{"formula": "orthorhombic HfTi₂VSi₄", "sg": "Pmm2, No. 25", "xc": "r2SCAN", "lattice constant a [Å]": 3.568, "lattice constant b [Å]": 7.410, "lattice constant c [Å]": 4.590, "density [g/cm³]": 5.987, "mean distance to the nearest neighbour [Å]": 2.558}
{"formula": "trigonal Hg₄Zn₄S₇Se", "sg": "P3m1, No. 156", "case": "-1.5% uniaxial deformation along [0001]", "xc": "Stillinger-Weber (force field)", "volume [Å³ per atom]": 22.7}
{"formula": "orthorhombic ZrNbTa₂Si₄", "sg": "Pmmm, No. 47", "xc": "r2SCAN", "density of states within about 0.2 eV of the Fermi level [states/eV per atom]": 0.401}
{"formula": "trigonal indium oxide (In₂O₃)", "sg": "P3̄m1, No. 164", "xc": "r2SCAN", "calculated band gap [eV]": 1.26, "expt.": "In2O3 (Ia-3): optical gap 3.75 eV (direct, undoped)"}
{"formula": "MgZn5O6", "sg": "R3", "case": "+1% biaxial strain in the (0001) plane", "xc": "PBE", "volume [Å³ per atom]": 12.5}
{"formula": "tetragonal Ag₃CuNi₂Sn₂", "sg": "P4̄m2, No. 115", "xc": "PBE", "lattice constant a [Å]": 4.340, "lattice constant c [Å]": 6.915, "density [g/cm³]": 9.460, "mean distance to the nearest neighbour [Å]": 2.746, "shortest distance from Sn to its first shell of neighbours [Å]": 2.717, "longest distance from Sn to its first shell of neighbours [Å]": 3.283}
{"formula": "Gd3Ni4Si2P2", "sg": "Immm", "xc": "PBE+U", "formation energy [eV per atom]": -0.97}
{"formula": "monoclinic ordered Sn₀.₅Si₀.₅S₂", "sg": "C2, No. 5", "xc": "MACE-MPA-0 (machine-learned potential)", "lowest optical phonon at the zone centre (negative if imaginary) [cm⁻¹]": -34.92}